First-principles data

amorphous InGaZnO4 of low density (5.24 g/cm³), O atom (bonded to 2 In and 1 Zn; 3.64 Å from the defect) at interstitial H (charge +1; as a hydroxyl; nearest metals Ga at 2.3 Å, Zn at 2.5 Å, In at 2.6 Å, Ga at 2.8 Å and Zn at 3.4 Å); r2SCAN meta-GGA (remark: not checked against measurements; a learned potential made the glass; includes a lasting rearrangement of the glass; without the cell's charged background, about 0.2 eV higher per unit of positive charge; with the core hole its sign may differ); initial-state O 1s binding-energy shift (relative to its element's mean in the defect-free film) -0.45 eV; initial-state O 1s binding-energy shift (relative to the same atom without the defect) 0.11 eV